DFT results

Task: estimate the MACE-MPA-0+D3(BJ) (machine-learned potential) result for trigonal Y2SSeH2 (P-3m1, no. 164) (remark: without LO-TO splitting).
Answer: highest phonon wavenumber at q = 0 (without LO–TO splitting) 1117 1/cm

Task: estimate the HSE06+D3 result for tetragonal OF2 (I4_1/amd, no. 141) (under 1 GPa) (remark: without LO-TO splitting).
Answer: highest phonon wavenumber at q = 0 (without LO–TO splitting) 1068 1/cm

Task: estimate the DFT-HSE06 result for tetragonal CuBa4LiC2O10 (I-42m, no. 121).
Answer: calculated direct gap E_g,dir 3.459 eV

Q: What does r2SCAN+D3(BJ) give for tetragonal AuRb3I2 (I4/mmm, no. 139)?
A: The wavenumber of the lowest-lying optical phonon at the Brillouin zone centre (negative if imaginary) is 17.37 1/cm, the average electronic part of the relative permittivity is 2.969, the orientationally averaged refractive index in the long-wavelength limit is 1.723 and the optical anisotropy Δn (n_e − n_o) is -0.008.

Q: What does DFT-PBEsol give for tetragonal CuCaSiGe2 (I4mm, no. 107) (remark: without LO-TO splitting)?
A: The highest phonon wavenumber at q = 0 (without LO–TO splitting) is 360 1/cm.

Task: estimate the MACE-MPA-0 (machine-learned potential) result for VAu4 (I4/mmm) (+1.5% biaxial strain in the (001) plane).
Answer: average volume per atom 17.3 Å³ per atom

Q: What does DFT (LDA) give for orthorhombic Al2GaInP4 (Amm2, no. 38) (remark: doubtful: it includes the strain energy of another functional's geometry)?
A: The formation energy from the elements is -0.43 eV per atom.

Q: What does DFT-PBEsol give for rhombohedral Mg3ZnS3Se (R3m, no. 160) (+1% equibiaxial strain in (11-20))?
A: The average volume per atom is 22.8 Å³ per atom.

Task: estimate the SevenNet-0 (machine-learned potential) result for cubic W2NbTa (Fm-3m, no. 225).
Answer: formation energy from the elements -0.17 eV per atom

Task: estimate the r2SCAN+D3(BJ) result for InGaS2Se (Cmc21) (-2.25% uniaxial strain along [010]).
Answer: maximum first-shell bond length around sulfur 2.712 Å and mean transverse strain ε_trans 0.297 %

Q: What does DFT-r2SCAN give for FePt3B2 (Fmm2) (on the lattice of FeNi3B2)?
A: The wavenumber of the lowest-lying optical phonon at the Brillouin zone centre (negative if imaginary) is -105.3 1/cm.

Q: What does LAK give for InGa2PSb2 (Cm) (on the lattice of InGa2AsSb2)?
A: The calculated E_g is 0.20 eV.

Task: estimate the DFT (LDA) result for L12 ScIr3 (Pm-3m).
Answer: average volume per atom 14.4 Å³ per atom

Task: estimate the PET-MAD-S 1.6 (machine-learned potential) result for tetragonal InHgAt4 (I-4, no. 82) (remark: doubtful: it relaxed to a cell whose proportions differ from the given one's by over 8%; without LO-TO splitting).
Answer: highest phonon wavenumber at q = 0 (without LO–TO splitting) 105 1/cm

Q: What does DFT-HSE06 give for tetragonal Ca4SbAs (P4/mmm, no. 123)?
A: The average volume per atom is 31.0 Å³ per atom.

Task: estimate the r2SCAN+D3(BJ)-ATM result for orthorhombic Ag5Pd (Cmmm, no. 65) (+1.6% equibiaxial strain in (100)).
Answer: electronic density of states near the Fermi level (within about 0.2 eV) 0.252 states/eV per atom, strain-induced change in total energy 2.577 meV atom⁻¹ and mean in-plane stress σ_∥ (positive = tensile) 1.499 GPa